Calculated properties

WMoSSe₃, substitutional In on the W site (In_{W}) in a sheet, 1 of 6 replaced by MS0 (remark: doubtful) → ionization energy 5.5 eV
Hf3SnS8 (P2/m), sheet, 1 layer by r2SCAN+D3(BJ) → hole mass (harmonic mean over directions) 0.371 m_e